DFT results

PBEsol+DMFT at 600 K, paramagnetic predicts that BaMn2O4 [P21/m, monoclinic] has a largest DMFT instantaneous on-site magnetic moment (z component) of 3.99 μB, a largest long-lived local moment along one axis in paramagnetic DMFT of 3.91 μB and an E_g (DMFT, paramagnetic) of 1.58 eV. PBEsol+DMFT at 600 K, paramagnetic gives Ba3Fe2Ga2Al2O12 [P21, monoclinic] a largest DMFT instantaneous on-site magnetic moment (z component) of 4.70 μB, a largest long-lived local moment along one axis in paramagnetic DMFT of 4.67 μB and an E_g (DMFT, paramagnetic) of 4.45 eV.